Compound	System	Functional	Remark	Result
germanium (111) surface, fully hydrogen-terminated with one H per top Ge atom, after adsorbing 9.6 H per nm²	reaction 1/2 H2(g) → H(surface), 1.25 nm² supercell	rev-vdW-DF2//r²SCAN+rVV10	r2SCAN+rVV10 missed its lab check on metals; a rebuilt layer, which a real surface needn't reach	coverage-averaged reaction energy, 0 → this coverage 0.23 eV; avg. reaction energy, initial coverage 6.4 nm⁻², final coverage as stated 0.22 eV
hydroxylated monoclinic ZrO2 (001) slab, 7.5 bridging OH per nm², 7.5 OH per nm² replaced by F	reaction OH(surface) + 1/2 F2(g) → F(surface) + 1/2 O2(g) + 1/2 H2(g), 1.07 nm² supercell	RPBE//r²SCAN+rVV10	not checked against measurements	coverage-averaged reaction energy, 0 → this coverage -0.86 eV
hydroxylated tetragonal SrTiO3(001) surface with SrO termination in reconstructed form, carrying OH that bridge two Sr and lattice OH, after 0.8 OH per nm² were exchanged for Br	reaction OH(surface) + HBr(g) → Br(surface) + H2O(g), 1.21 nm² supercell	RPBE//r²SCAN+rVV10	not checked against measurements	coverage-averaged reaction energy, 0 → this coverage -1.17 eV
rearranged form of fluorinated α-Al2O3(1-102), with terminal F and bridging F, after replacing 2.5 O per nm² by 2 F each	reaction O(surface) + 2 HF(g) → 2 F(surface) + H2O(g), 1.22 nm² supercell	HSE06//r²SCAN+rVV10	not checked against measurements; a rebuilt layer, which a real surface needn't reach	coverage-averaged reaction energy, 0 → this coverage -1.57 eV; avg. reaction energy, initial coverage 1.6 nm⁻², final coverage as stated -1.50 eV
chlorine-modified α-quartz SiO2(0001), obtained from the bare siloxane-terminated surface by replacing 2.8 O/nm² with 2 Cl apiece	reaction O(surface) + Cl2(g) → 2 Cl(surface) + 1/2 O2(g), 1.44 nm² supercell	r²SCAN+rVV10	not checked against measurements; a rebuilt layer, which a real surface needn't reach	coverage-averaged reaction energy, 0 → this coverage 0.14 eV
4H-SiC(11-20) with 3.7 I per nm² adsorbed onto the initially bare surface	reaction HI(g) → I(surface) + 1/2 H2(g), 1.07 nm² supercell	HSE06//r²SCAN+rVV10	r2SCAN+rVV10 missed its lab check on metals	coverage-averaged reaction energy, 0 → this coverage -1.19 eV
Rh(100) surface carrying 3.5 adsorbed chlorine atoms per nm², with no termination before adsorption	reaction Cl(g) → Cl(surface), 1.15 nm² supercell	RPBE//r²SCAN+rVV10	r2SCAN+rVV10 missed its lab check	coverage-averaged reaction energy, 0 → this coverage -3.10 eV
OH-covered amorphous HfO2 (6.7 nm⁻²) at a HCl coverage of 1.7 nm⁻²	reaction HCl(g) → HCl(surface, split or whole), 1.20 nm² supercell	RPA@PBEsol//r²SCAN+rVV10	not checked against measurements; a rebuilt layer, which a real surface needn't reach; one patch of a glass that a learned potential made	coverage-averaged reaction energy, 0 → this coverage -1.44 eV